Crystal & Case & Functional & Remark & Result \\
\hline
PtSSe/PtSe2 van der Waals bilayer sliding from AbC AcB to AbC BaC stacking, upper PtSSe layer with S facing PtSe2, Se facing vacuum and Pt in between & registry given bottom first, anions in caps, strained to a shared lattice constant a & rev-vdW-DF2 & not checked against measurements & lattice constant a 3.669 Å; change in the electrostatic potential offset (upper vacuum plateau minus lower) -182.1 mV; switchable 2D sheet polarization (half the size of the change in dipole per area normal to the plane) 0.806 pC/m \\
bilayer of GaSe-type Ga2SeTe (Se-Ga-Ga-Te from the bottom) sliding from AbbA BaaB to AbbA CbbC stacking & stacking listed bottom to top, anions in uppercase & r²SCAN+rVV10 & - & in-plane lattice parameter a constrained to the monolayer value 3.914 Å \\